Calculated properties

4L GaSe (AbbA/BccB/CbbC/BccB), site letters run upward through the stack, cations lowercase and anions uppercase by DFT (LDA) (remark: not checked against measurements) => interlayer gap d between layers 1 and 2 from the bottom, measured between facing atomic planes 3.096 Å, interlayer gap d between layers 2 and 3 from the bottom, measured between facing atomic planes 3.142 Å, interlayer gap d between layers 3 and 4 from the bottom, measured between facing atomic planes 3.143 Å